First-principles data

When the initial uptake of tris(acetylacetonato)ruthenium with no inhibitor on clean Ru(0001) vs. amorphous HfO2 with 6.7 OH/nm² (precursor pressure of 10 Pa) is calculated with transition-state theory on r2SCAN+rVV10 (no better than guessing on published processes) (remark: this method missed its lab check on sticking probabilities; first steps on ideal surfaces, not a film's selectivity; one patch of a glass that a learned potential made; the limits are for a further step that takes 1 s or no time; this approach missed its lab check on selectivity; uptake on Ru(0001) may be too high), the lower bound on log10(r_uptake on Ru(0001) / r_uptake on HfO2) at 150 °C is 0.0 and the log10(uptake rate on Ru(0001) / uptake rate on HfO2) at 150 °C, upper limit is 6.2.